DFT results

crystal	case	method	remark	¹¹⁵In nuclear quadrupole coupling constant (C_Q) [MHz]
amorphous InGaZnO4 with a low mass density of 4.75 g cm⁻³	In atom (bonded to 5 O at 2.01 to 2.27 Å), defect-free quenched configuration #4	HSE06 on r2SCAN geometries	such values missed their lab check, which had only other elements; a learned potential made the glass	-205